{"formula": "an N vacancy with added F near the interface of Si3N4 on the polar faces of Al0.25Ga0.75N", "case": "1.2 Å into the amorphous Si3N4 from interface 1, the metal face, (0001), of Al0.25Ga0.75N against Si3N4", "xc": "HISS", "remark": "one site in one model; the same calculation in HSE06 missed its lab check", "Fermi level position above the Al₀.₂₅Ga₀.₇₅N VBM where the stable charge state changes between +2 and 0 [eV]": 2.93}
{"formula": "near-interface N vacancy complexed with 2 F atoms at Al₂O₃/Al₀.₂₅Ga₀.₇₅N(0001)", "case": "1.5 Å deep in Al₀.₂₅Ga₀.₇₅N, interface 1, Ga-face (0001) Al₀.₂₅Ga₀.₇₅N/Al₂O₃", "xc": "HISS", "remark": "one site in one model; includes a wider rearrangement of the stack; the same calculation in HSE06 missed its lab check", "Fermi level position above the Al₀.₂₅Ga₀.₇₅N VBM where the stable charge state changes between +1 and -1 [eV]": 3.55}